With PBE0-D3(BJ), we obtain for the gas-phase reaction TiCl3(OAc) → TiCl3 + OAc a shortest Ti-O distance to the leaving ligand in the reactant of 2.000 Å, a longest Ti-O distance to the leaving ligand in the reactant of 2.093 Å, a total Wiberg-Mayer bond order to the leaving ligand of 0.92, a Bader charge on the leaving ligand in the reactant of -0.59 e and an electronic dissociation energy to unrelaxed fragments of 435 kJ/mol.